Calculated properties

Within r²SCAN+rVV10//rev-vdW-DF2, amidine formation on Ru(0001) via Me-amd(ad) + CH3OH(ad) → HMe-amd(ad) + CH3O(ad) (HMe-amd: N,N'-dimethylacetamidine, Me-amd: N,N'-dimethylacetamidinate) (remark: the same calculation in rev-vdW-DF2 missed its lab check) is found to have an activation barrier from the separately adsorbed reactants of 0.12 eV.
the step in which adsorbed BH3 and adsorbed F react to give adsorbed BH2 and adsorbed HF on Ir(211) was studied in rev-vdW-DF2 (remark: this method missed its lab check; an earlier saddle may be higher), where its activation barrier from the separately adsorbed reactants equals 0.67 eV.
Within optB88-vdW//rev-vdW-DF2, the ALD surface step NH3* + Br* → NH2* + HBr* on Mo(110) with 3.6 nm⁻² of preadsorbed Br (1.12 nm² of surface per periodic cell) (remark: the same calculation in rev-vdW-DF2 missed its lab check on clean surfaces' barriers) is found to have an activation barrier from the separately adsorbed reactants of 1.83 eV and a reverse activation barrier from the separately adsorbed products of 0.28 eV.
Within optB88-vdW//rev-vdW-DF2, the reaction Ti(N(CH3)2)2(CH3)Cl* + H* → Ti(N(CH3)2)2Cl* + CH4* on Al-terminated γ-TiAl(110) (remark: the same calculation in rev-vdW-DF2 missed its lab check) is found to have an activation barrier from the separately adsorbed reactants of 1.29 eV.
the step in which adsorbed CH2CH and adsorbed O react to give adsorbed CH2C and adsorbed OH on Rh(111) was studied in rev-vdW-DF2 (remark: this method missed its lab check), where its activation barrier from the separately adsorbed reactants equals 1.12 eV.
Within rev-vdW-DF2, the reaction HI* + O* → OH* + I* on Si-terminated TaSi2(10-12) (remark: this method missed its lab check; the surface itself rearranges) is found to have an activation barrier from the separately adsorbed reactants of 0.04 eV.
Within optB88-vdW//rev-vdW-DF2, the reaction Al(N(CH3)2)3* + TiCl4* → Al(N(CH3)2)3Cl* + TiCl3* on Al-terminated Al3Ti(110) (remark: the same calculation in rev-vdW-DF2 missed its lab check) is found to have an activation barrier from the separately adsorbed reactants of 1.17 eV.
Within optB88-vdW//rev-vdW-DF2, the reaction between surface-bound ZnCl and H that leaves Zn and HCl adsorbed on the (0001) plane of cobalt (remark: the same calculation in rev-vdW-DF2 missed its lab check; probably too high; only an estimate, as no saddle converged) is found to have an activation barrier from the separately adsorbed reactants of 1.72 eV.
Within RPBE//rev-vdW-DF2, the reaction CCCHCHCHCHCHO* + O* → CCCHCHCHCHCO* + OH* on Cu(111) is found to have an activation barrier from the separately adsorbed reactants of 1.23 eV.
the bimolecular surface step from Al(CH3CH(CH2)CH3)2* + RuCl2(CO)3* to Al(CH3CH(CH2)CH3)2Cl* + RuCl(CO)3* on RuAl(100) terminated by Al atoms was studied in RPBE//rev-vdW-DF2, where its activation barrier from the separately adsorbed reactants equals 0.78 eV.
the reaction H2* + I* → HI* + H* on Al-terminated θ-CuAl2(001) was studied in RPBE//rev-vdW-DF2 (remark: only an estimate, as no saddle converged; the top lies below the separated reactants or products), where its activation barrier from the separately adsorbed reactants equals 1.30 eV.
Within r²SCAN+rVV10//rev-vdW-DF2, the surface reaction WCl5* + SiCl3* ⟶ WCl4* + SiCl4* on the Si-terminated tetragonal WSi2(112) slab (remark: the same calculation in rev-vdW-DF2 missed its lab check; the saddle is mainly another motion than the bond's breaking; a reactant or product has no intact minimum; further bonds break past the saddle) is found to have an activation barrier from the separately adsorbed reactants of 1.34 eV.
the ALD surface step Co(CH2CHCH2)* + H* → Co* + CH3CHCH2* on the Al/Co-terminated CoAl(110) slab was studied in rev-vdW-DF2 (remark: this method missed its lab check; the program warned about an electronic state), where its activation barrier from the separately adsorbed reactants equals 1.40 eV.